First-principles data

HSE06@PBE gives the (11-20) face of GeSi5 in P3m1, trigonal (7.7 Å film, hydrogen-capped) an EA of 3.24 eV. B3LYP predicts that S replacing P (site 1 of 3) in GaAl5P3As3 in P3m1, trigonal (1 in 9) (remark: doubtful) has a cell spin magnetic moment of 0.500 μB and a max. atomic spin moment ms of 0.012 μB. HSEsol gives the (100) face of Pb4SnS4Se in I4mm, tetragonal (8.5 Å film) an ionisation energy of 5.07 eV. PBE+D3 predicts that the (100) face of AlBP2 in C2/m, monoclinic (17.6 Å film) has an electronic density of states near the Fermi level (within about 0.2 eV) of 0.160 states/eV per atom. rev-vdW-DF2 gives an ultrathin sheet of ordered GaSe0.75S0.25 in Cm, monoclinic (1 layer) a calculated minimum direct energy gap of 2.115 eV. DFT (r2SCAN) predicts that a neutral O vacancy defect (site 4 of 4) in Mg5ZnO6 in P-6m2, hexagonal (36-atom cell) has an average outward displacement of the defect's nearest neighbors of -0.083 Å and a largest displacement magnitude among host-lattice atoms of 0.210 Å. PBE+D3(BJ) predicts that N replacing O (site 2 of 3) in CrO3 in Ama2, orthorhombic (1 in 24) has a substitution energy E_sub of 4.22 eV. DFT (PBE) predicts that a neutral Se vacancy defect (4-fold site) in GaNb4Se8 in F-43m, cubic (26-atom cell, from the pure elements) (remark: doubtful: it includes the strain energy of another functional's geometry) has a defect formation energy of 2.32 eV. DFT (PBEsol) predicts that the (100) surface of InGaAs2 in C2 (14.8 Å film) has an ionisation energy of 4.87 eV. PET-OMat-S (machine-learned potential) predicts that ordered MgS0.5Se0.5 in P3m1, trigonal has a mean atomic volume of 25.0 A^3/atom. rev-vdW-DF2 gives MoVTe4 in P-6m2, hexagonal an electronic density of states near the Fermi level (within about 0.4 eV) of 0.364 states/eV per atom, a spin polarization around the Fermi energy of -17.75 % and a max. atomic spin moment ms of 0.862 μB. PW91 gives the (100) face of RuAuGe2 in Pmn21, orthorhombic (3.7 Å film) an electronic density of states near the Fermi level (within about 0.2 eV) of 0.823 states/eV per atom.